| crystal | space group | case | functional | remark | result |
|---|---|---|---|---|---|
| Sn3CGe2 | I-4m2 | - | PET-OMat-S (machine-learned potential) | - | B_0 58 GPa |
| La2VAlO6 | P4/mmm | - | PBE | - | magnetic moment per atom 0.19 μB/atom |
| YLiS2O8 | Amm2 | at 5 GPa | LDA | - | theoretical bandgap energy 5.10 eV |
| GeS | R3m | - | RPBE | doubtful: it relaxed to a cell whose proportions differ from the given one's by over 8% | lowest Γ-point phonon frequency excluding acoustic modes (imaginary reported as negative) 162.4 cm⁻¹ |